r2SCAN meta-GGA predicts that CaAgAuAl2 in Imm2 has an absorption cross section per particle volume (C_abs/V) for a small sphere immersed in water, 400 to 700 nm of 23 μm²/μm³ and an absorption cross section per particle volume (C_abs/V) for a small sphere immersed in water, 700 to 1350 nm of 5.1 μm²/μm³.

r2SCAN meta-GGA gives SrMgAg2 in P6_3/mmc an average Bader charge of Sr of 1.37 e, an average Bader charge of Mg of 1.34 e and an average Bader charge of Ag of -1.36 e.

r²SCAN+U gives InPuSn2Cl8 in P-1 a VBM offset between the two spin channels of 0.25 eV and an E_CBM(opposite spin) − E_CBM of 1.34 eV.

r2SCAN meta-GGA predicts that LaPdGe2 in Immm has a CIELAB lightness L* of 75, an a* of 1, a CIELAB b* of 1 and a C*ab of 2.

r2SCAN meta-GGA gives La2Ni2In in Cmmm a CIELAB lightness L* of 80, an a* of -2, a CIELAB b* of 5 and a C*ab of 5.

r²SCAN+rVV10 gives Ca2Al(OH)6Br·2H2O in P-1 an in-plane me* of 0.46 m₀, a me* (DOS) of 0.50 m₀, a CB effective density of states at 300 K of 8.9e+18 cm^-3, a splitting between the lowest and second-lowest conduction bands of 2.62 eV, an effective mass (holes) of 8.4 m₀ and an in-plane hole effective mass of 6.6 m₀.

HSE06 hybrid DFT predicts that Rb4(O2)Br3 in C2/c has a calculated direct gap Eg^dir of 2.81 eV.

r2SCAN meta-GGA predicts that Y2Cr2Ge2C in C2/m has a net spin moment of 0.0 μB per atom.

r2SCAN meta-GGA gives SrIr2Zn in R-3m a reflectivity (450 nm) of 41 %, a reflectivity (550 nm) of 40 %, a reflectivity (633 nm) of 47 % and a reflectivity (650 nm) of 47 %.

r2SCAN meta-GGA predicts that Mg3Cu2Ga4 in C2/m has a Re(ε) at 633 nm of -3.5 and an imaginary part of the dielectric function at 633 nm of 24.

r2SCAN meta-GGA predicts that SmTmS3 in Pnma has an electron band mass of 0.39 m₀.

r²SCAN+U gives LaMn2CmO6 in Pmc21 a n(La 5d) per atom summed over filled states of 1.2, an occupied La 5d band center relative to the valence band maximum of -4.14 eV, a n(La 4f) per atom summed over filled states of 0.2, an occupied La 4f band center relative to the valence band maximum of -3.14 eV, a n(Mn 3d) per atom summed over filled states of 4.9 and an occupied Mn 3d band center relative to the valence band maximum of -4.21 eV.

HSE06 hybrid DFT predicts that NiPd2S2 in Ibam has a calculated band gap Eg of 0.0 eV.

r²SCAN+U gives SrCoPuO5 in C2/c an absolute local spin moment on Co including SOC of 2.42 Bohr magnetons, an absolute local spin moment on Pu including SOC of 1.93 Bohr magnetons and a total spin moment (SOC included) of 4.87 μB per formula unit.

r²SCAN+rVV10 predicts that K4HCl3 in Cmmm has a conduction-band effective mass along c of 0.68 m₀, a me* along a of 0.95 m₀ and an electron effective mass along [010] of 1.5 m₀.

HSE06 hybrid DFT predicts that TaRuIrZn in F-43m has a calculated direct gap Eg^dir of 0.22 eV, a calculated Eg^SOC of 0.19 eV and a calculated smallest direct gap including spin–orbit coupling (SOC) of 0.27 eV.

r2SCAN meta-GGA gives RbLiS in P4/nmm a shear modulus G of 16.3 GPa, a Young's modulus E of 40.8 GPa, a Poisson's ratio ν of 0.25, a mass density of 2.93 g cm⁻³, a K of 27.1 GPa and a universal anisotropy of 0.58.

r2SCAN meta-GGA predicts that YMn2PN in Cmcm has a shortest Mn–N bond length of 1.89 Å, a shortest Mn–P bond length of 2.39 Å and a shortest Y–N bond length of 2.53 Å.

r²SCAN+rVV10 predicts that ZnIn2Se2S2 in P1 has a 24 component of the elastic stiffness tensor in Voigt notation of -5.1 GPa, a 25 component of the elastic stiffness tensor in Voigt notation of -0.1 GPa, a 26 component of the elastic stiffness tensor in Voigt notation of -0.5 GPa, a 34 component of the elastic stiffness tensor in Voigt notation of -5.4 GPa, a 35 component of the elastic stiffness tensor in Voigt notation of 0.0 GPa and a 36 component of the elastic stiffness tensor in Voigt notation of 0.1 GPa.

r²SCAN+rVV10 predicts that BaLa5Sb6 in C2/m has a DOS at the Fermi level of 0.48 per eV per atom.

r²SCAN+rVV10 predicts that CaYAsSe in R3m has a ΔEf of -2.0 eV atom⁻¹.

r²SCAN+rVV10 gives La5SiTe4 in I4/m an EFG tensor eigenvalue Vzz for Si of 1.77 ×10²¹ V/m², an EFG asymmetry parameter η at the Si site of 0.00, an EFG tensor eigenvalue Vzz for Te of 3.46 ×10²¹ V/m² and an EFG asymmetry parameter η at the Te site of 0.09.

r2SCAN meta-GGA predicts that CaAu3Bi in Cmcm has a DOS at the Fermi level of 0.43 per eV per atom.

r2SCAN meta-GGA gives ZrNbCu2Si4 in P4mm a Nb quadrupolar coupling constant CQ (absolute value) of 24.4 MHz, a highest nuclear quadrupole resonance frequency of niobium of 4.06 MHz, an EFG tensor eigenvalue Vzz for Cu of 1.38 ×10²¹ V/m², an EFG asymmetry parameter η at the Cu site of 0.09, a Cu quadrupolar coupling constant CQ (absolute value) of 7.32 MHz and a highest nuclear quadrupole resonance frequency of copper of 3.67 MHz.

r2SCAN meta-GGA predicts that the 99Ru Mössbauer spectrum of Zr2Ru5GaSi2 in P4/mbm has a mean isomer shift δ with respect to metallic ruthenium of -0.37 mm/s.

r²SCAN shifted to the HSE06 gap+SOC gives Rb3Bi(AsO4)2 in P-3m1 an absorption threshold for vertical transitions at α = 1 μm⁻¹ of 4.31 eV, a calculated onset–gap separation (E_onset − E_gap) of 0.75 eV, an absorption threshold for vertical transitions at α = 10 μm⁻¹ of 4.63 eV, a linear absorption coefficient (direct transitions, 589 nm) of 0.00 per μm and a maximum theoretical PV efficiency for a 0.5-micrometer-thick absorber (direct absorption only) of 0.0 %.

r2SCAN meta-GGA gives CsHgF6 in C2/m a hole effective mass at 9 degrees from the direction perpendicular to the ab plane of 6.7 m₀ and an effective mass of holes in the b direction of 16 m₀.

r2SCAN meta-GGA gives LaCuP2 in Fmm2 a mass density of 5.73 g cm⁻³.

r²SCAN+rVV10 predicts that Cs3KOBr2 in Immm has a ΔEf of -1.7 eV atom⁻¹.

r²SCAN+rVV10 gives Cs3Sc2CrSe6 in C2/m a Cr quadrupolar coupling constant CQ (absolute value) of 1.13 MHz and a highest nuclear quadrupole resonance frequency of chromium of 0.616 MHz.

r2SCAN meta-GGA gives Sc5CoIr4 in P4/mmm a wavelength of the dip in reflectivity of 410 nm and a reflectance R(λ_dip) of 35 %.

r2SCAN meta-GGA predicts that Rh2Ge in Pnma has a 44 component of the elastic stiffness tensor in Voigt notation of 80.7 GPa, a 55 component of the elastic stiffness tensor in Voigt notation of 79.7 GPa and a 66 component of the elastic stiffness tensor in Voigt notation of 106 GPa.